ωB97X-D3(BJ) predicts that gaseous SiCl3(OMe)⁻ (doublet, anion of: trichloro(methoxy)silane) has a highest Hirshfeld-partitioned spin population at a single Cl center of 0.19 and a Hirshfeld spin population on the methoxo ligand of 0.03.